Computed values

When a C_N center in β-trisilicon tetranitride (charge 0, spin 1/2, on the N site with 3 Si at a mean 1.73 Å, about C3h symmetry, nucleus: N with 3 Si at 1.74 Å, 2.84 Å from the atom with the most spin, mean of 2 alike) is calculated with PBEsol on HSE06 geometries, the isotropic ¹⁴N hyperfine coupling a is 5.91 MHz, the axial ¹⁴N hyperfine coupling b (A∥ = a + 2b) is 4.12 MHz, the quadrupole coupling eQVzz/h of ¹⁴N is -1.68 MHz and the net spin on the atom (in its Voronoi cell) is 0.078 electrons.